DFT results

CO2* on Al-terminated NiAl(100) | rev-vdW-DF2 (remark: this method missed its lab check on binding energies) | harmonic free energy of adsorption at 10 Pa (200 °C) -0.93 eV | harmonic free energy of adsorption at 10 Pa (300 °C) -0.68 eV | harmonic free energy of adsorption at 10 Pa (400 °C) -0.43 eV